Within PET-OMat-S (machine-learned potential), ZrPdGa (P6<sub>3</sub>/mmc) is found to have a Hill shear modulus of 50.31 GPa, a Young's modulus (Voigt–Reuss–Hill average) of 133.2 GPa, a second-order elastic constant C<sub>11</sub> of 237.5 GPa, a second-order elastic constant C<sub>12</sub> of 99.31 GPa, a second-order elastic constant C<sub>13</sub> of 83.42 GPa and a second-order elastic constant C<sub>33</sub> of 154.8 GPa.
MgGe<sub>6</sub> (Cmcm) was studied in PET-OMat-S (machine-learned potential), where its Hill shear modulus equals 17.98 GPa, its Young's modulus (Voigt–Reuss–Hill average) equals 47.85 GPa, its Voigt-Reuss-Hill Poisson ratio ν<sub>VRH</sub> equals 0.331, its longitudinal wave speed c<sub>L</sub> in a polycrystal equals 3.874 km/s, its polycrystalline shear wave velocity equals 1.946 km/s and its θ<sub>D</sub>^el equals 228.5 K.
YScCu<sub>2</sub>O<sub>4</sub> (P-3m1) was studied in SevenNet-l3i5 (machine-learned potential), where its Hill shear modulus equals 31.06 GPa, its Young's modulus (Voigt–Reuss–Hill average) equals 85.44 GPa, its second-order elastic constant C<sub>11</sub> equals 151.3 GPa, its second-order elastic constant C<sub>12</sub> equals 62.62 GPa, its second-order elastic constant C<sub>13</sub> equals 89.89 GPa and its second-order elastic constant C<sub>33</sub> equals 320.6 GPa.
Within PET-MAD-S 1.6 (machine-learned potential), Zn<sub>7</sub>S<sub>5</sub>SeTe (R3m) is found to have a Hill shear modulus of 31.57 GPa, a Young's modulus (Voigt–Reuss–Hill average) of 81.94 GPa, a second-order elastic constant C<sub>11</sub> of 111.6 GPa, a second-order elastic constant C<sub>12</sub> of 49.26 GPa, a second-order elastic constant C<sub>13</sub> of 39.12 GPa and a second-order elastic constant C<sub>33</sub> of 130.4 GPa.
Within PET-OMat-S (machine-learned potential), BaAgSi6 (P4/mmm) (on the lattice of BaAgGa6) is found to have a Hill shear modulus of 8.26 GPa, a Young's modulus (Voigt–Reuss–Hill average) of 22.63 GPa, a second-order elastic constant C<sub>11</sub> of 74.98 GPa, a second-order elastic constant C<sub>12</sub> of 47.43 GPa, a second-order elastic constant C<sub>13</sub> of 25.09 GPa and a second-order elastic constant C<sub>33</sub> of 18.66 GPa.
Within DFT-r2SCAN, Mg3Hg3Se4Te2 (P3m1) is found to have a Hill shear modulus of 14.07 GPa, a Young's modulus (Voigt–Reuss–Hill average) of 38.21 GPa, a second-order elastic constant C<sub>11</sub> of 68.82 GPa, a second-order elastic constant C<sub>12</sub> of 36.10 GPa, a second-order elastic constant C<sub>13</sub> of 30.37 GPa and a second-order elastic constant C<sub>33</sub> of 72.23 GPa.
Within rVV10, C<sub>28</sub>F<sub>14</sub>O<sub>6</sub> (P2<sub>1</sub>/c) is found to have a Hill shear modulus of 2.65 GPa, a Young's modulus (Voigt–Reuss–Hill average) of 7.34 GPa and a Voigt-Reuss-Hill Poisson ratio ν<sub>VRH</sub> of 0.387.
Zr2Sn (P63/mmc) (on the lattice of Ti2Sn) was studied in DFT-HSE06, where its Hill shear modulus equals 110.1 GPa, its Young's modulus (Voigt–Reuss–Hill average) equals 286.6 GPa, its second-order elastic constant C<sub>11</sub> equals 422.7 GPa, its second-order elastic constant C<sub>12</sub> equals 205.9 GPa, its second-order elastic constant C<sub>13</sub> equals 118.6 GPa and its second-order elastic constant C<sub>33</sub> equals 439.1 GPa.
Within EAM (force field), CoAu<sub>3</sub> (I4/mmm) (remark: not the ground state) is found to have a Hill shear modulus of 39.54 GPa, a Young's modulus (Voigt–Reuss–Hill average) of 110.5 GPa, a second-order elastic constant C<sub>11</sub> of 207.1 GPa, a second-order elastic constant C<sub>12</sub> of 168.6 GPa, a second-order elastic constant C<sub>13</sub> of 164.1 GPa and a second-order elastic constant C<sub>33</sub> of 211.1 GPa.
Within MACE-MPA-0 (machine-learned potential), Fe14MnCo (I4/mmm) is found to have a Hill shear modulus of 92.14 GPa, a Young's modulus (Voigt–Reuss–Hill average) of 236.6 GPa, a second-order elastic constant C<sub>11</sub> of 259.1 GPa, a second-order elastic constant C<sub>12</sub> of 144.4 GPa, a second-order elastic constant C<sub>13</sub> of 143.3 GPa and a second-order elastic constant C<sub>33</sub> of 262.8 GPa.
ordered LuTe<sub>0.5</sub>S<sub>0.5</sub> (R-3m) was studied in PET-OMat-S (machine-learned potential), where its Hill shear modulus equals 35.71 GPa, its Young's modulus (Voigt–Reuss–Hill average) equals 93.18 GPa, its second-order elastic constant C<sub>11</sub> equals 120.3 GPa, its second-order elastic constant C<sub>12</sub> equals 48.55 GPa, its second-order elastic constant C<sub>13</sub> equals 62.77 GPa and its second-order elastic constant C<sub>33</sub> equals 129.3 GPa.
Within SevenNet-0 (machine-learned potential), Fe2CoB2 (Immm) is found to have a Hill shear modulus of 92.24 GPa, a Young's modulus (Voigt–Reuss–Hill average) of 248.4 GPa, a Voigt-Reuss-Hill Poisson ratio ν<sub>VRH</sub> of 0.346, a longitudinal wave speed c<sub>L</sub> in a polycrystal of 7.306 km/s, a polycrystalline shear wave velocity of 3.542 km/s and a θ<sub>D</sub>^el of 576.6 K.
Within PET-OMat-S (machine-learned potential), CaYFe<sub>2</sub>O<sub>5</sub> (P4/mmm) is found to have a Hill shear modulus of 46.72 GPa, a Young's modulus (Voigt–Reuss–Hill average) of 124.3 GPa, a second-order elastic constant C<sub>11</sub> of 218.5 GPa, a second-order elastic constant C<sub>12</sub> of 160.4 GPa, a second-order elastic constant C<sub>13</sub> of 68.54 GPa and a second-order elastic constant C<sub>33</sub> of 140.2 GPa.
Within PET-OMat-S (machine-learned potential), Mn<sub>2</sub>Ir (C2/m) is found to have a Hill shear modulus of 158.1 GPa, a Young's modulus (Voigt–Reuss–Hill average) of 394.4 GPa, a Voigt-Reuss-Hill Poisson ratio ν<sub>VRH</sub> of 0.247, a longitudinal wave speed c<sub>L</sub> in a polycrystal of 5.800 km/s, a polycrystalline shear wave velocity of 3.361 km/s and a θ<sub>D</sub>^el of 485.8 K.
C12H10Br2ZnN2O4 (P-1) was studied in MACE-MPA-0+D3(BJ) (machine-learned potential), where its Hill shear modulus equals 9.02 GPa, its Young's modulus (Voigt–Reuss–Hill average) equals 23.96 GPa and its Voigt-Reuss-Hill Poisson ratio ν<sub>VRH</sub> equals 0.328.
ordered Sn<sub>0.5</sub>Ge<sub>0.5</sub>S<sub>2</sub> (P-42c) (in the SnGeSe<sub>4</sub> lattice) was studied in DFT-r2SCAN, where its Hill shear modulus equals 10.40 GPa, its Young's modulus (Voigt–Reuss–Hill average) equals 25.07 GPa, its second-order elastic constant C<sub>11</sub> equals 26.99 GPa, its second-order elastic constant C<sub>12</sub> equals -0.15 GPa and its second-order elastic constant C<sub>13</sub> equals 12.28 GPa.